Crystal & Case & Theory & Remark & Isotropic hf interaction constant a of ⁶⁹Ga [MHz] & ⁶⁹Ga anisotropic hyperfine parameter b (A∥ = a + 2b) [MHz] \\
\hline
ZB gallium arsenide & V$_{\mathrm{As}}$, charge 0, spin 1/2, about Cs symmetry, nucleus: Ga with 3 As at 2.48 to 2.49 Å, with the most spin & PBEsol on HSE06 geometries & this charge is never the stable one; the isotropic part lacks core polarization & 1744 & 55.2 \\